DFT results

Compound  Theory  E_surf [J m-2]
dolomite-type SrMg(CO3)2 (01-12) surface  DFT (r2SCAN)  0.7